Calculated properties

Q: What does LAK give for L12 Pt₃In?
A: The N(E) within ~0.4 eV of EF is 0.692 states/eV per atom.

Q: What does HSE06+D3(BJ) give for HfSn₂S₂Te₃Se in P1, #1 (remark: doubtful: it relaxed to a cell whose proportions differ from the given one's by over 8%)?
A: The N(E) within ~0.4 eV of EF is 0.189 states/eV per atom.

Q: What does r2SCAN give for Y₂Pt in Pnma, #62?
A: The N(E) within ~0.4 eV of EF is 0.893 states/eV per atom.

Task: estimate the SOGGA result for a neutral Zr interstitial in ZrPS in C2/m (30-atom cell).
Answer: N(E) within ~0.4 eV of EF 0.234 states/eV per atom